First-principles data

The point defect As_O in hexagonal LiO (P63/mmc) (As doping level: 2.78%) was studied in GGA-PBEsol, where its net spin moment of the cell equals 1 μB and its largest spin moment on one atom equals 0.160 μB.

Within vdW-DF, the point defect As_P in MgCrP2O7 (C2) (As doping level: 12.5%) is found to have a net spin moment of the cell of 16 μB and a largest spin moment on one atom of 3.708 μB.

CaIr4Si2 (P42/mnm) was studied in MS-B86bl (remark: doubtful: it includes the strain energy of another functional's geometry), where its formation energy equals -0.6 eV per atom.

Within r2SCAN meta-GGA, Y5CS5(100) (C2/m) (11.5 Å thin film) is found to have a computed band gap of 0.0 eV.